DFT results

* La₂SiO₄Se (Pbcm): r²SCAN+rVV10 magnetic moment per atom 0.00 μ_B/atom